* Co7Ag [Fmm2, #42], ε_biax = +3% in the (001) plane: DFT (PBEsol) average volume per atom 11.5 A^3/atom
* In4AlP4As [R3m, #160]: GFN1-xTB (tight binding) average volume per atom 25.6 A^3/atom